[HSE06 on r²SCAN geometries] low-density a-InGaZnO4 (ρ = 4.75 g/cm³), Ga atom (bonded to 4 O; 3.70 Å from the defect) at an O vacancy (charge 0; the missing O was bonded to 2 In, 1 Ga and 1 Zn; nearest metals Ga at 2.0 Å, Zn at 2.5 Å, In at 2.6 Å, In at 2.9 Å and Zn at 3.3 Å) (remark: such values missed their lab check; a learned potential made the glass): C_Q(⁷¹Ga) = 21.3 MHz
[r²SCAN ΔSCF on r²SCAN+rVV10 geometries] dried amorphous SiO2, with strained, exposed Si and 1.4 free OH per nm², surface Si atom (bonded to 3 O, and to Cl of the adsorbate; 0.9 Å below the adsorbate-free surface's top heavy atom) beside reacted TaCl5 (inserted into a surface Si-O bond), coverage 0.69 per nm² (remark: its lab check passed, but had no case like this; one small patch, and a learned potential made the glass; the surface is metastable, as it has a lower form; other products may be lower): binding energy Eb of the silicon 2p3/2 level with respect to the vacuum level of the surface without adsorbates (calibrated to one measured line) = 109.27 eV, ΔBE(Si 2p3/2) vs. the substrate peak = 0.46 eV, Si 2p3/2 CLS in the initial-state approximation, relative to the substrate peak = 0.71 eV, final-state (screening) contribution to the Si 2p3/2 binding energy shift from the substrate line = -0.25 eV
[RPBE//rev-vdW-DF2] reaction cyclo[C(CH3)(NCH3)N(CH3)Si]* → SiN(C(CH3)(NCH3))(CH3)* on Ir(111) (remark: not checked against measurements): ΔEr (each adsorbed species calculated separately) = -0.60 eV
[ωB97M-V//ωB97X-D3(BJ)] the gas-phase dissociative ionization e⁻ + ZnH(OiPr) → ZnH⁺ + OiPr + 2 e⁻ (remark: not checked against measurements): thermochemical onset at 0 K = 11.58 eV
[r²SCAN+rVV10//PBE0-D3(BJ)] gas-phase reaction W(C6H6)2 → W(C6H6) + C6H6 (remark: not checked against measurements; a ground state's spin is unsure): molar enthalpy of reaction at 298 K = 391.4 kJ/mol
[hybrid DFT (HSE06)] an O vacancy holding one H in amorphous In-Ga-Zn oxide (In:Ga:Zn = 1:1:4), mean over sites, Fermi level at the conduction band minimum, against ½O2 and ½H2 (remark: a learned potential made the glass; not checked against measurements; some of its traps are shallow in r2SCAN, and may ionise in a larger cell): E^f (q = -1) = 4.55 eV
[RPBE on r²SCAN+rVV10 geometries] Zr single atom on pristine 1T-phase PtSe2 monolayer, free-standing (remark: not checked against measurements): through-sheet diffusion barrier from the deepest site = 3.44 eV
[rev-vdW-DF2//r²SCAN+rVV10] clean silicon (001) 2×1 surface under an equibiaxial in-plane strain of −3.0%, reaction 2 Sb (top layer) → Sb2(g) + a dimer vacancy (desorption of a group V dimer) at the two atoms of one dimer (bare Sb and bare Sb), 2.22 nm² surface cell (remark: not checked against measurements; a structure isn't fully relaxed; its electronic state is in doubt): reaction energy ΔEr to the isolated products = 4.55 eV
[transition-state theory on ωB97M-V//r²SCAN+rVV10] a-Si3N4 with an areal density of 4.3 per nm² for NH2 and 4.3 per nm² for NH, reaction N-[C4H8O]* + HfCp2Me2 → N-Hf(C5H5)2Me* + [C4H8O]Me* (HfCp2Me2 = bis(cyclopentadienyl)dimethylhafnium) at a full inhibitor layer of butanal (bound by butanal → C4H8O*; 0.9 per nm²), 1.16 nm² surface unit cell, gas-phase pressure of 10 Pa (remark: not checked against measurements; a structure isn't fully relaxed; from a constrained structure, not a true saddle; its edge-sharing tetrahedra may be unusually reactive; one patch of a glass that a learned potential made; the slab has a lower form; with estimated vibrations): lg(k/s⁻¹) for the reaction starting from the adsorbed state, 250 °C = -35.1
[r²SCAN+rVV10//rev-vdW-DF2] O* + HCl* → Cl* + OH* on Co(0001) (remark: not checked against measurements): ΔEr (each adsorbed species calculated separately) = -1.98 eV
[r²SCAN+rVV10] amorphous SiCN:H dielectric whose H atomic fraction is 21% (represented by Si46N32C26H28), reaction Si-N + NH3 → Si-NH2 + H-N of one molecule with one Si-N bond, single bond of length 1.84 Å chosen for a low saddle-point energy, nearest neighbours 1 N and 3 C for the attacked Si and 3 Si for the leaving N, angles to the bond at the latter 84° and 132° (remark: the glass is a bond-switching model; this glass's gap and easiest reactions may be those of defects): ΔZPE of the pre-reaction complex (vs. free molecule + bare glass) = 0.15 eV, reaction-energy zero-point correction ΔZPE (free gas and pristine glass as reference) = 0.14 eV
[LAK on r²SCAN geometries] amorphous gallium zinc oxide with an atomic Ga:Zn ratio of 1:5, O atom (bonded to 1 Ga and 2 Zn at 1.83 to 2.00 Å), quenched sample no. 2, free of defects (remark: such values missed their lab check; a learned potential made the glass): ¹⁷O C_Q = 4.61 MHz
[HSE06 (partly with r²SCAN force constants) + T-matrix and Boltzmann transport] zinc-blende Ge0.5Si0.5, gold replacing silicon, ordered structure, -1 charge state, defect concentration 1×10²⁰ cm⁻³, electron-phonon scattering neglected (remark: the same calculation in r2SCAN missed its lab check on dopants that give free carriers; rough, as its electronic state depends on the k-points; the real, disordered material conducts heat much less well; the force constants are rough): average phonon-defect scattering rate at 0.5 THz due to the mass difference only = 0.055 ns⁻¹, average phonon-defect scattering rate at 1 THz due to the mass difference only = 1.2 ns⁻¹, average phonon-defect scattering rate at 1.5 THz due to the mass difference only = 13 ns⁻¹, average phonon-defect scattering rate at 2 THz due to the mass difference only = 180 ns⁻¹, average phonon-defect scattering rate at 3 THz due to the mass difference only = 55 ns⁻¹, average phonon-defect scattering rate at 4 THz due to the mass difference only = 38 ns⁻¹
[CCSD(T)//ωB97X-D3(BJ)] the gas-phase ligand exchange SiCl4 + AlH(CH3)2 → SiHCl3 + Al(CH3)2Cl (remark: not checked against measurements): enthalpy change from reactants to products at 298 K = -88.0 kJ/mol
[a collision-limit estimate on r²SCAN-D4//PBE0-D3(BJ)] gas-phase reaction TaCl4(NH2) → TaCl3(NH2) + Cl (remark: not checked against measurements): maximum possible log10 k∞ at 200 °C, k∞ in s⁻¹ = -25.3, maximum possible log10 k∞ at 300 °C, k∞ in s⁻¹ = -17.8, maximum possible log10 k∞ at 400 °C, k∞ in s⁻¹ = -12.5
[PBE0-D3(BJ)//ωB97X-D3(BJ)] the gas-phase dissociative electron attachment e⁻ + Zn(CH2SiMe3)Cl → Zn(CH2SiMe3) + Cl⁻ (remark: not checked against measurements): thermochemical onset at 0 K = 1.09 eV
[transition-state theory on r²SCAN+rVV10] a-Al2O3 with an OH site density of 7.2 sites/nm², reaction O-[C3H9Si]* + MoO2Cl2 → O-MoOCl2(O[C3H9Si])* at a full inhibitor layer of (dimethylamino)trimethylsilane (bound by SiMe3(NMe2) + H* → SiC3H9* + C2H7N; 2.7 per nm²), less one molecule per cell,, 1.11 nm² surface unit cell, gas-phase pressure of 10 Pa (remark: not checked against measurements; from a constrained structure, not a true saddle; one patch of a glass that a learned potential made; the slab has a lower form; with estimated vibrations): log10(ν / s⁻¹) of the reaction out of the adsorbed state at 400 °C = 13.2, lg(k/s⁻¹) for the reaction starting from the adsorbed state, 400 °C = 0.5
[r²SCAN-D4//ωB97X-D3(BJ)] gaseous MoOCl(OMe), name: chloro(methoxo)oxomolybdenum (remark: the singlet is spin-contaminated, so the true gap may differ much): ΔE(triplet → singlet) excluding zero-point energy = 0.15 eV
[HISS] an interstitial H2 molecule in amorphous In-Ga-Zn oxide (In:Ga:Zn = 1:4:1), Fermi level at the conduction band minimum, against H2 gas (remark: a learned potential made the glass; not checked against measurements): standard deviation of the formation energy across sites next to voids where H2 remains intact (q = 0) = 0.08 eV
[DFT (PBEsol)] Ni at the coincidence interface of Cu(111) with Ti-terminated TiN(111), one solute atom per 0.66 nm², matched at 4:3 surface cells, rotated by 30°, TiN strained by -2.4% and -2.4% (remark: not checked against measurements; an idealized interface, with no sites tried inside the TiN): E_seg at the most favorable segregation site, relative to a substitutional site in bulk Cu (negative if bound) = -0.22 eV
[DFT (r2SCAN)] RhSi (space group Pnma), N migration by the interstitial mechanism, at the highest saddle for diffusion along [010], N next to 2 Si: lower local-mode energy ħω_⊥ of nitrogen transverse to the path (frozen host) = 45 meV, higher vibrational energy ħω of N perpendicular to the migration path (host atoms fixed) = 125 meV
[HSE06 on r²SCAN+rVV10 geometries] monoclinic (P21/c) Hf0.5Zr0.5O2 with La on 3.12% of the cation sites, Y on 3.12% of the cation sites and compensating vacancies on 1.56% of the O sites, stress-free, one quasi-random Hf15Zr15LaYO63 cell (remark: not checked against measurements): E − E_Pca2_1 = -47.6 meV per formula unit
[hybrid DFT (HSE06)] m-ZrO2, tellurium replacing oxygen, oxygen site having 4 zirconium neighbours, mean distance 2.21 Å, excess of spin-up over spin-down worth 1 μB at charge +3 and 0 μB at charge +2, charge +2 relaxed to a metastable form (remark: it has rearranged away from the named sites; one charge is never the lowest (negative U)): (+2/+3) level relative to the valence band maximum = 2.45 eV, (+2/+3) level's depth below the conduction band minimum = 2.84 eV
[r²SCAN+rVV10] bare Ru(0001), reaction RuCp2 → C10H9Ru* + H* (by C-H scission; RuCp2 = bis(cyclopentadienyl)ruthenium) at a full inhibitor layer of ethanol (bound by EtOH → C2H5O* + ½ H2; 5.7 per nm²), less one molecule per cell,, 1.57 nm² cell (remark: not checked against measurements; the inhibitors move aside, over an unknown barrier): final-state energy with products adsorbed, relative to reactants at infinite separation = -0.41 eV
[r²SCAN+rVV10] shorted metal-ferroelectric-metal structure of Pca2_1 Hf0.5Zr0.5O2(001) with Nb-terminated NbN(111) as top and bottom electrodes, 8 cation planes thick, ordered alloy, rock-salt NbN strained to fit the film, abrupt single-domain model, polarization counted from cubic fluorite, at the interface that the polarization points away from (remark: not checked against measurements; an electrode reconstructed): areal density of Hf(film)–Nb(electrode) contacts = 11.4 per nm², length of the shortest contact between hafnium in the film and niobium in the electrode = 3.01 Å, average contact length d_avg from hafnium in the film to niobium in the electrode = 3.41 Å
[r²SCAN+rVV10] wurtzite Al0.67Sc0.33N doped with Ge (6.25% of cation sites), charge-compensated by cation vacancies (2.08% of cation sites), fully relaxed Al28Sc16Ge3N48 supercell, one special quasi-random structure: piezoelectrically stiffened longitudinal sound velocity along the c axis = 8.50 km/s
[rev-vdW-DF2] bare Mo(110), ordered monolayer of the thiol C10H5F17S (R-SH → RS* + ½ H2, R = 1H,1H,2H,2H-perfluorodecyl), 2.86 molecules per nm², 1 per cell: number of gauche defects in the chains = 0 per cell, average number of molecule–surface bonds = 3 per molecule, mean bonding distance between sulfur in the molecule and molybdenum in the surface = 2.47 Å
[DFT (r2SCAN)] amorphous In-Ga-Zn-O (In:Ga:Zn = 1:2:1), O atom (bonded to 2 Ga and 1 Zn; 3.95 Å from the defect) at interstitial H (charge -1; as a hydroxyl; nearest metals Ga at 2.4 Å, Zn at 2.5 Å, Zn at 2.5 Å, In at 2.6 Å and Ga at 2.8 Å) (remark: not checked against measurements; a learned potential made the glass; metals trap two of the electrons, and in HSE06 such forms are almost never as stable as charge +1; without the cell's charged background, about 0.2 eV higher per unit of positive charge; with the core hole its sign may differ): initial-state O 1s core-level binding energy shift relative to the O average in the defect-free film = 0.03 eV, initial-state ΔBE(O 1s) vs. the same atom without the defect = -0.07 eV
[DFT (r2SCAN)] amorphous In-Ga-Zn-O (In:Ga:Zn = 2:1:1), O atom (bonded to 1 Ga and 2 Zn; 3.48 Å from the defect) at interstitial H (charge +1; as a hydroxyl; nearest metals Zn at 2.4 Å, Ga at 2.5 Å, In at 2.7 Å, Zn at 2.8 Å and Ga at 3.1 Å) (remark: not checked against measurements; a learned potential made the glass; without the cell's charged background, about 0.2 eV higher per unit of positive charge; with the core hole its sign may differ): initial-state O 1s core-level binding energy shift relative to the O average in the defect-free film = -0.03 eV, initial-state ΔBE(O 1s) vs. the same atom without the defect = 0.30 eV
[HISS] an O vacancy near the interface of amorphous HfO2 on amorphous InGaZnO4, 1.5 Å into the amorphous HfO2 from interface 2, total charge 0, reaction: the O vacancy + H2 → 2 H on its cations (remark: one path at one site in one model; not checked against measurements): energy of the transition state relative to the final state = 1.28 eV
[PBE0-D3(BJ)//ωB97X-D3(BJ)] gaseous La(tBu)Cl2, name: (tert-butyl)dichlorolanthanum (remark: not checked against measurements): IE_v = 7.65 eV, AIE (cation rearranges) = 6.82 eV, vertical electron affinity (VEA) = 0.98 eV, adiabatic electron affinity Eea = 1.06 eV, E(neutral) − E(anion) at the anion's equilibrium geometry = 1.16 eV
[ωB97M-V//ωB97X-D3(BJ)] gaseous Ir(PF3)⁺, triplet, cation of: (trifluorophosphine)iridium (remark: the singlet is spin-contaminated, so the true gap is probably about twice this): ΔE(triplet → singlet) excluding zero-point energy = 0.22 eV